Q: What does PBEsol ΔSCF on r²SCAN+rVV10 geometries give for a surface Hf atom (bonded to 5 O and F, and to O of the adsorbate; 3.3 Å below the adsorbate-free surface's top heavy atom) beside reacted HCOOH (split into CHO2 (on Hf) and H (on O)) on amorphous HfO2 surface at a coverage of 6.7 F atoms per nm² (areal coverage of 0.84 per square nanometer) (remark: its lab check passed, but had no case like this; one small patch, and a learned potential made the glass; the surface is metastable, as it has a lower form; its calibration, in a metal, may not carry over; other products may be lower; less sure for a transition metal in a compound)?
A: The Hf 4f7/2 binding energy (referenced to the vacuum level of the adsorbate-free surface, calibrated to one measured line) is 22.15 eV.

Task: estimate the HSE06 result for near-interfacial V_O in an amorphous La2O3/HfO2 bilayer, both layers amorphous (4.1 Å deep in the a-HfO2 layer measured from interface 2, bonded to 3 Hf) (remark: one site in one model; this method missed its lab check).
Answer: isotropic HFCC (177Hf) of the atom with the largest spin population, charge state +1 171.3 MHz

Task: estimate the HSE06 result for a K atom occupying a Ga lattice site (KGa) in β-Ga2O3 (C2/m) (on Ga bonded to 6 O at 2.00 Å on average, magnetization 1 μB per cell at charge +1 and 0 μB per cell at charge 0) (remark: the same atoms are lower as another defect; such values missed their lab check).
Answer: PL FWHM (0 K, electron capture, initial charge +1) 0.58 eV

Q: What does r²SCAN+rVV10 give for W(NtBu)2(NMe2)2 adsorbed on bare MgO(100) (intact molecule, surface coverage 0.57 nm^-2)?
A: The Bader net charge on the adsorbed molecule or its fragments is -0.30 e and the vacuum energy level shift on adsorption is -0.21 eV.

Task: estimate the DD-RSH-CAM result for a Rh atom occupying a Ga lattice site (RhGa) in cubic gallium aluminum phosphide Ga3AlP4 (P-43m) (atomically ordered alloy) (remark: less sure for a partly filled d or f shell; a charge may not be stable).
Answer: (-/2-) thermodynamic transition level above the valence band edge 2.16 eV and (-/2-) thermodynamic transition level below the conduction band edge 0.22 eV

Q: What does CCSD(T)//ωB97X-D3(BJ) give for the gas-phase protonolysis of the Rh–Cp bond in CpRh(CO)2 by CH3CH2OH, giving Rh(CH3CH2O)(CO)2 + CpH (remark: the same calculation in ωB97M-V missed its lab check on transition metals' reaction enthalpies)?
A: The ΔH_r(T = 298 K) is 156.5 kJ mol⁻¹.

Task: estimate the PBEsol on HSE06 geometries result for S on C's site next to interstitial N in 4H-SiC (P63mc) (4H polytype, charge 0, spin 1/2, on the hexagonal site of C, about C1 symmetry, nucleus: Si with 3 C at 1.84 to 1.88 Å, 1 S at 2.14 Å and 1 Si at 2.63 Å, with the most spin) (remark: this charge is never the stable one; the isotropic part lacks core polarization).
Answer: ²⁹Si isotropic hyperfine coupling constant -87.1 MHz and ²⁹Si dipolar hyperfine coupling T (A∥ = a_iso + 2T) -23.6 MHz

Task: estimate the r²SCAN+rVV10 result for a single W adatom on Al(111) with Pd in a quarter of its top layer (remark: this method missed its lab check on metal adatoms; the adatom is metastable, as it's lower once it enters or rearranges the surface; the adatom is partly embedded, or the surface buckles under it; functionals disagree on its spin; the added element's arrangement is assumed).
Answer: atomic adsorption energy with respect to the isolated atom (negative means binding) -4.468 eV

Q: What does r²SCAN+rVV10 give for WS2 (P63/mmc) (2H polytype, in shear on (10-10) along [-12-10], other stresses relaxed) (remark: not checked against measurements; in r2SCAN+rVV10 an instability sets in before the peak)?
A: The γ_eng at τ_peak is 21 %.

Task: estimate the RPBE//rev-vdW-DF2 result for the reaction AlH(CH3)Cl* → AlH(CH3)* + Cl* on Al/Cu-terminated η2-CuAl(001) (axes b < c < a) (remark: this method puts whole depositions too far uphill).
Answer: reaction energy relative to isolated adsorbed species, without coadsorbate interactions -0.06 eV

Q: What does r²SCAN+rVV10 with HSE06 band edges give for interstitial Co in zinc-blende InAs (F-43m) (remark: a lower state may be missing; a further charge may be stable; this method missed its lab check)?
A: The lowest charge state that is stable is 0.00 e.

Q: What does HSE06 give for substitutional Bi paired with substitutional Te (BiSi–TeSi) in c-Si (charge 0, spin 1/2, about C3v symmetry, nucleus: Si with 4 Si at 2.35 to 2.36 Å, 3.87 Å from the atom with the most spin, mean of 3 alike) (remark: probably depends on the cell's size)?
A: The net spin within the atom's Voronoi cell is 0.011 electrons, the integrated s spin density inside the atomic PAW sphere is 0.001 electrons, the site-projected net spin of p character (PAW sphere) is 0.001 electrons and the d-projected spin magnetization within the atom's PAW sphere is 0.001 electrons.